DFT results

DFT-LDA predicts that a sheet of brucite MgH2O2 in P-3m1 (2 layers) (remark: doubtful) has a mean electron effective mass of 0.47 electron masses.
DFT (PBE) gives the (11-20) ordered Si0.5Sn0.5 surface in P3m1 (H-capped slab of thickness 8.5 Å) an ionization potential of 4.57 eV.
SevenNet-0 (machine-learned potential) predicts that a Li atom occupying a Mg lattice site in Mg2SrAs2 in P-3m1 ((0001) biaxial strain ε∥ = -3% (ordered-cell indexing), 1 of 12 sublattice sites) has a substitution energy of 0.30 eV.
DFT (PBEsol) gives a neutral Al-site vacancy in 2H-AlP (supercell of 36 atoms) (remark: doubtful: the moment doesn't fit the electron count, so bands are partly filled on this k-mesh) a net spin moment of the cell of 1.5 μB and a largest spin moment on one atom of 0.195 μB.
SevenNet-0 (machine-learned potential) gives cubic K2SiF6 in Fm-3m a formation energy of -3.13 eV per atom. Measurements on K2SiF6 (Fm-3m) find a formation enthalpy of -2956 kJ/mol (298 K).
DFT (PBE) predicts that the (100) surface of ZrTi2O in Cmmm (7.0 Å film) has a work function of 3.82 eV.
SevenNet-0 (machine-learned potential) gives TiCrV2O8 in C2/m a bulk modulus of 81 GPa.
HSE06@PBE predicts that a sheet of WSTe in R3m (1 layer) has a theoretical smallest direct gap of 2.061 eV.